DFT results

When Cmcm SrSn(111) on I4/mmm Bi₂O₂Se(101) is calculated with r2SCAN+rVV10, the shortest distance across is 2.37 Å and the interface dipole is 0.187 eV.